With MACE-MPA-0 (machine-learned potential), we obtain for Sc₂FeGe₄Sn₂ [I4/mmm] a formation energy from the elements of -0.23 eV per atom.
With BLYP, we obtain for Al₃NiMn₂ [P4/mmm] (remark: doubtful: it includes the strain energy of another functional's geometry) a formation energy from the elements of -0.36 eV per atom.
Calculations on TlTiBr₆ [R-3] with PBEsol yield a formation energy from the elements of -1.05 eV per atom.
Calculations on AgRuP [F-43m] with SCAN (remark: doubtful: it includes the strain energy of another functional's geometry) yield a formation energy from the elements of 0.08 eV per atom.
With mBEEF, we obtain for Ge₂ZrF₈ [C2/m] (remark: doubtful: it includes the strain energy of another functional's geometry) a formation energy from the elements of -2.96 eV per atom.
Calculations on Cu₂Fe₃Co₃ [Cmmm] with r2SCAN yield a formation energy from the elements of 0.02 eV per atom.
With AM05, we obtain for V₂NiGe₂ [C2/m] (remark: doubtful: it includes the strain energy of another functional's geometry) a formation energy from the elements of -0.23 eV per atom.
Calculations on HgAu₂SiSSe₃ [Cm] with r²SCAN-L (remark: doubtful: it includes the strain energy of another functional's geometry) yield a formation energy from the elements of -0.17 eV per atom.
With r2SCAN, we obtain for TiIrCoRu [F-43m] a formation energy from the elements of -0.20 eV per atom.
Calculations on ZrMgLi₂SeS₃ [Pm] with PBEsol yield a formation energy from the elements of -1.46 eV per atom.
Calculations on TiMnSc₂O₆ [R3] with PBEsol yield a formation energy from the elements of -2.99 eV per atom.
With LDA, we obtain for CrCa₂O₃I [P4/nmm] a formation energy from the elements of -2.61 eV per atom.
With r²SCAN+rVV10, we obtain for MgSc2O [R-3m] a formation energy from the elements of -1.63 eV per atom.
With PBEsol, we obtain for Cd₂Hg₂S₃Te [P4mm] a formation energy from the elements of -0.25 eV per atom.
With PET-OMAD-S (machine-learned potential), we obtain for ZrScP4 [P6/mmm] a formation energy from the elements of -0.50 eV per atom.
With PET-OMat-S (machine-learned potential), we obtain for Rh₄Fe₃Si [I4/mmm] a formation energy from the elements of -0.27 eV per atom.